Simulation summary

| Compound | Case | Functional | Remark | Activation energy offset from hafnium self-diffusion by vacancy hopping (migration energy difference minus vacancy binding energy) [eV] |
|---|---|---|---|---|
| K on Hf's site in amorphous Hf41Si11N48 | mean over sites | r²SCAN | not checked against measurements; a learned potential made the glass; some hops differ from the host atom's; only 2 sites gave a value; sites were chosen for an easy hop of the host's atom | -1.70 |